Calculated properties

formula; space group; functional; shear modulus μ [GPa]; Young's modulus of elasticity [GPa]; lateral contraction ratio ν; density ρ [g/cc]; K [GPa]; AU
CuLa2Pd3Si4; P-4m2; r²SCAN; 57.4; 149; 0.30; 7.09; 125; 0.43